Calculated properties

## BaSr2Zn6 in P6/mmm, #191
r2SCAN meta-GGA results
electrons per atom (filled shells, Ba 5p): 6.0
band centre from the Fermi level (filled shells, Ba 5p): -13.79 eV
electrons per atom (filled shells, Zn 3d): 10
band centre from the Fermi level (filled shells, Zn 3d): -7.35 eV

## Hf2VPtN in P4/mmm, #123
r2SCAN meta-GGA results
mean Bader charge (Hf): 1.77 e
mean Bader charge (V): 0.99 e
mean Bader charge (Pt): -2.51 e
mean Bader charge (N): -2.02 e

## MnFeNi4 in C2/m, #12
r2SCAN meta-GGA results
electrons per atom (filled shells, Mn 3d): 5.7
band centre from the Fermi level (filled shells, Mn 3d): -2.44 eV
electrons per atom (filled shells, Fe 3d): 6.6
band centre from the Fermi level (filled shells, Fe 3d): -3.23 eV
electrons per atom (filled shells, Ni 3d): 8.8
band centre from the Fermi level (filled shells, Ni 3d): -2.10 eV

## rubidium tellurite in C2/m, #12
r2SCAN meta-GGA results
electron mass (at 2° from the normal to the bc plane): 0.92 m_e
electron mass (along b): 1.3 m_e
electron mass (at 2° from c): 2.8 m_e

## Ca2Ni3IrP4 in P-4m2
r2SCAN meta-GGA results
electrons per atom (filled shells, Ni 3d): 8.9
band centre from the Fermi level (filled shells, Ni 3d): -2.67 eV
electrons per atom (filled shells, Ir 5d): 8.1
band centre from the Fermi level (filled shells, Ir 5d): -3.72 eV
electrons per atom (filled shells, P 3p): 3.9
band centre from the Fermi level (filled shells, P 3p): -4.69 eV

## Ti6InAl in P-6m2
r2SCAN meta-GGA results
calculated band gap: 0.0 eV

## Sr3La4Se8 in C2/m, #12
r²SCAN+rVV10 results
formation energy: -2.3 eV/atom

## SrPd9Sb2 in I4_1/amd, #141
r2SCAN meta-GGA results
field gradient Vzz (Sr): 0.88 ×10²¹ V/m²
field gradient's asymmetry (Sr): 0.00
quadrupole coupling size (Sr): 6.49 MHz
highest NQR line (Sr): 1.08 MHz
field gradient Vzz (Sb): 9.68 ×10²¹ V/m²
field gradient's asymmetry (Sb): 0.49